DFT results

| crystal | case | functional | remark | result |
|---|---|---|---|---|
| hydroxylated w-ZnO(0001) with a bridging OH coverage of 5.6 nm⁻² | C atom (in C6H16NSi; bonded to 3 H and C; one of 4 alike) of reacted SiH3(NiPr2) (split into C6H16NSi (on O) and H (on Zn)), surface concentration Γ = 0.92 nm⁻² | r²SCAN+rVV10 | the slab has an unscreened polarization field; other products may be lower | d_C-H 1.09 angstrom; bond length d(C-C) 1.53 angstrom; Δz above the uppermost heavy atom of the adsorbate-free surface 3.9 angstrom |
| α-cristobalite SiO2(101) with 4.9 Q³ silanols/nm² | C atom (in C3H9O4Si; bonded to 3 H and O; one of 2 alike) of the adsorbed product of the step O-SiMe2(OMe)* + O3 → O-SiMe(OMe)(OOOMe)* (earlier: SiMe2(OMe)2 binds at O-H and loses OMe as MeOH), surface concentration Γ = 0.61 nm⁻² | r²SCAN+rVV10 | the product may have lower forms | d_C-H 1.09 angstrom; d_C-O 1.43 angstrom; Δz above the uppermost heavy atom of the adsorbate-free surface 1.3 angstrom |
| clean Cu(111) surface | C atom (bonded to 3 H and N; one of 6 alike) of intact adsorbed As(NMe2)3, surface concentration Γ = 1.14 nm⁻² | r²SCAN+rVV10 | - | d_C-H 1.10 angstrom; d_C-N 1.44 angstrom; Δz above the uppermost heavy atom of the adsorbate-free surface 3.2 angstrom |
| surface-hydroxylated m-ZrO2(-111) (4.5 OH_br/nm²) | C atom (bonded to 3 H and C) of intact adsorbed BuSH, surface concentration Γ = 0.75 nm⁻² | r²SCAN+rVV10 | at best metastable, as a reacted form is lower; a bond of the surface opens | d_C-H 1.09 angstrom; bond length d(C-C) 1.52 angstrom; Δz above the uppermost heavy atom of the adsorbate-free surface 2.3 angstrom |
| hydroxylated monoclinic HfO2 (-111) facet with 2.3 terminal OH and 2.3 μ-OH groups per nm² | C atom (bonded to 3 H and Si; C-Si 1.85 Å) of intact adsorbed SiMe2Cl2, surface concentration Γ = 0.76 nm⁻² | r²SCAN+rVV10 | partly dissociated, with a bond stretched by over 18%; at best metastable, as a reacted form is lower | d_C-H 1.09 angstrom; Δz above the uppermost heavy atom of the adsorbate-free surface 3.0 angstrom |
| bare Ge(100) p(2×2) surface with tilted dimers | C atom (in C5H5; bonded to H and 2 C, and to Ge of the surface) of the adsorbed product of the step MgCp2 → Mg(C5H5)* + C5H5*, surface concentration Γ = 0.78 nm⁻² | r²SCAN+rVV10 | the product may have lower forms | d_C-H 1.09 angstrom; shortest C–C bond length 1.43 angstrom; largest bonded C–C distance 1.46 angstrom; distance from adsorbate C to the bonded surface Ge atom 2.23 angstrom; Δz above the uppermost heavy atom of the adsorbate-free surface 1.4 angstrom |
| clean anatase TiO2(101) | C atom (in C3H7O; bonded to 3 H and C; one of 2 alike) of the adsorbed product of the step Ti(OiPr)4 → Ti(OiPr)3* + OiPr*, surface concentration Γ = 0.86 nm⁻² | r²SCAN+rVV10 | the product may have lower forms | d_C-H 1.09 angstrom; bond length d(C-C) 1.52 angstrom; Δz above the uppermost heavy atom of the adsorbate-free surface 2.4 angstrom |